DFT results

Within DFT (r2SCAN), Ce3CuGeS7 [P63] is found to have a density of 4.83 g/cc. Experimentally, it has a density of 4.909 g/cm³ (hexagonal, calculated from X-ray cell).

AgSc5S8 [F-43m] was studied in GW (G₀W₀@r²SCAN), where its theoretical E_gap equals 2.84 eV.

Within r²SCAN+U, Li4Ti3V5O16 [P1] is found to have a ΔHf of -2.74 eV atom⁻¹.

LaFeTeO6 [P-31c] was studied in r²SCAN+U, where its average on-site plus induced spin moment μs per Fe equals 5 μB.